Simulation summary

Within the study of a defect (r2SCAN+rVV10, against HSE06's band edges, with one trapped carrier's self-interaction removed), B on C's site in GeSi15C16 (space group P3m1) is found to have a ΔHf of the defect at EF = E_VBM + Eg/2 in its most favorable growth limit of 1.87 eV.
Within DFT (r2SCAN), Sm₂MnRhO₆ (space group #14) is found to have a K0 of 182 GPa.
Ba₃In₂O₅Cl₂ (space group #139) was studied in r2SCAN+rVV10, where its density equals 5.88 g/cm³, its formation energy with respect to competing phases equals -8 meV per atom and its cohesion energy equals 5.00 eV/atom.
Co₄AgSb₁₂ (space group #204) was studied in DFT (LDA), where its K0 equals 105 GPa.
Within hybrid DFT (HSE06), BaNH (space group #52) is found to have a magnetization M of 0.00 Bohr magnetons per atom.
Within DFT (r2SCAN), Mn₂Co₅Si₁₂ (space group #139) is found to have a maximum local moment m_max of 2.43 Bohr magnetons, a μ_0M_s of 0.00 T, an absolute DOS spin polarization at EF of 0.00 % and an energy of the lowest non-ferromagnetic order relative to the ferromagnetic state of -6 meV per magnetic atom.
KNaMgSnSe₄ (space group #82) was studied in r2SCAN+rVV10, where its volume per atom equals 28.9 Å3/atom.
Measurements on ZrO2 (monoclinic, P21/c) find a mean surface energy of 3.4 J/m² (surface enthalpy, anhydrous surface, averaged over facets, calorimetry on nanoparticles). anatase-type ZrO₂ (100) was studied in DFT (r2SCAN), where its surface energy per unit area equals 1.07 J m-2.
AgSO₃ (space group #150) was studied in r2SCAN+rVV10, where its elastic shear modulus equals 8 GPa and its Young's modulus of elasticity equals 23 GPa.
CsRh₆Te₂ (space group #123) was studied in a search for other structures (r2SCAN+rVV10, from learned potentials' guesses), where its energy of the lowest-lying other polymorph found by crystal structure prediction with respect to the given structure equals 1 meV per atom.
Within DFT (r2SCAN), Bi₂O₃ (space group #227) is found to have a r2SCAN high-frequency relative permittivity of 4.90.
Ca₃Ag₂Al₇ (0001) (space group #166) was studied in DFT (r2SCAN), where its vacuum work function equals 2.93 eV.
Ga₃Al₈IrO₁₈ (space group #11) was studied in hybrid DFT (HSE06), where its theoretical electronic band gap Eg with SOC included equals 3.46 eV, its density equals 5.10 g/cm³ and its formation energy with respect to competing phases equals 34 meV per atom.
RbSeS (space group #2) was studied in r2SCAN+rVV10, where its K0 equals 14 GPa.
Within r2SCAN+rVV10, CdCl₂ (110) (space group #136) is found to have a VBM depth below vacuum (semi-local functional) of 8.32 eV and a semilocal EA of 5.13 eV.
RbCuTiO₃ (space group #63) was studied in r2SCAN+rVV10, where its ΔHf equals -2.28 eV/atom.
Within DFT (r2SCAN), Ni₄Zn₄As₄H (space group #8) is found to have a density of 7.38 g/cm³, a cohesion energy of 3.09 eV/atom and a DOS(EF) of 0.471 per eV per atom.
Within r2SCAN+rVV10, LiRh₄InGa₄ (space group #83) is found to have an elastic shear modulus of 52 GPa and a Young's modulus of elasticity of 141 GPa.
Sr₂ZnGe₂OSe₆ (space group #113) was studied in r2SCAN+rVV10, where its K0 equals 44 GPa.
Within RPBE, CoNi₉ (010) (space group #63) is found to have an energy of adsorption of OH (GGA-RPBE) of -0.11 eV and a ΔE_H* − ΔE_OH* from RPBE of -0.30 eV.
Within DFT (r2SCAN), ordered Mg₀.₂Zn₀.₈O (space group #82) is found to have a density of 5.15 g/cm³, a formation energy with respect to competing phases of 31 meV per atom and a cohesion energy of 4.05 eV/atom.
RbBaBiF₆ (space group #8) (species: La) was studied in r2SCAN+U, where its energy given off on taking up solid La equals 7.32 eV per La atom and its first-stage gravimetric La uptake capacity equals 25.5 %.
Within hybrid DFT (HSE06), Si2OTeF4 (space group Cmcm) is found to have a theoretical min. direct gap of 4.40 eV.
Ag2Ga2TeS3 (space group C2) was studied in DFT (r2SCAN), where its volume per atom equals 23.5 Å3/atom.
Within G0W0@r2SCAN, Sb₂O₅ (space group #15) (start: r²SCAN) is found to have a minimum direct G0W0 band gap (r2SCAN starting point) of 3.41 eV and a smallest vertical gap minus band gap by single-shot GW on r2SCAN orbitals of 0.02 eV.
Within r2SCAN+rVV10, Li₂CaOS (space group #194) is found to have a ΔHf of -2.18 eV/atom.
Sc₂Hf₈Sn₂N₉ (space group #166) was studied in DFT (r2SCAN), where its K0 equals 184 GPa.
Y₂MgO₂Se₂ (11-20) (space group #166) was studied in PET-MAD, on structures that it relaxed and DFT didn't (remark: on (11−20), next to Mg, O and Y), where its dissociative adsorption energy of H₂ with fragments on neighboring sites, relaxed and evaluated with a machine-learned potential equals -0.09 eV.
BaLaPd₆ (space group #123) was studied in DFT (r2SCAN), where its volume per atom equals 19.3 Å3/atom.
Within r2SCAN+rVV10, Ga₄Si₉P₁₀Te₃ (space group #200) is found to have a density of 4.05 g/cm³, a formation energy with respect to competing phases of 71 meV per atom and a cohesion energy of 3.97 eV/atom.
Within DFT (r2SCAN), CuAl2-type Cr₂B is found to have a ΔHf of -0.22 eV/atom.
The neutral oxygen vacancy in CaPtSiO₅ (space group #19) (O-rich regime) was studied in DFT (r2SCAN), where its E_form equals 2.60 eV.